{"compound": "PdAgO2", "space_group": "Pmmm", "system": "-1% biaxial strain in the (001) plane", "method": "HSE06", "density of states within about 0.2 eV of the Fermi level [states/eV per atom]": 0.219, "mean Fermi velocity [10⁵ m/s]": 4.839, "energy relative to the unstrained cell [meV/atom]": 1.598, "mean in-plane stress, positive in tension [GPa]": -1.895}